Calculated properties

Calculations on In segregant at the Ti-terminated Mo(110)/TiN(111) coincidence interface (one impurity atom per 0.98 nm², near-coincidence match of 14:13 surface cells, in-plane rotation 0.8°, misfit accommodated by straining TiN 0.2% and -2.7%) with r2SCAN meta-GGA (remark: not checked against measurements; an idealized interface, with no sites tried inside the TiN) yield a free-surface segregation energy from a substitutional site in bulk Mo (negative if bound) (solute on the Mo fracture surface) of -2.19 eV.